{"formula": "Ti3Pt", "sg": "Pm-3n", "xc": "PBEsol+DMFT", "maximum long-time d-shell magnetic moment in the paramagnetic phase [Bohr magnetons]": 0.194, "largest equal-time local magnetic moment of any d shell [Bohr magnetons]": 1.641}
{"formula": "HfSTe", "sg": "P21/m", "case": "nitrogen-for-sulfur substitution, 1 out of 8", "xc": "vdW-DF3-opt1", "calculated highest occupied to lowest unoccupied eigenvalue gap [eV]": 0.000}
{"formula": "ordered InSe0.75S0.25", "sg": "P-3m1", "case": "neutral selenium vacancy defect (site 2 of 3), supercell size: 48 atoms", "xc": "B3PW91", "calculated largest spacing between adjacent energy levels near the Fermi level [eV]": 1.411, "calculated highest occupied to lowest unoccupied eigenvalue gap [eV]": 1.411}
{"formula": "CrAg8", "sg": "I4/mmm", "case": "neutral Ag vacancy (next to 10 Ag and 2 Cr), 27-atom cell", "xc": "r²SCAN", "electronic DOS in a window of about ±0.4 eV centered on the Fermi energy [states/eV per atom]": 0.285, "net spin magnetization integrated over the cell [Bohr magnetons]": 13.8, "maximum spin magnetic moment on a single atom [Bohr magnetons]": 4.156}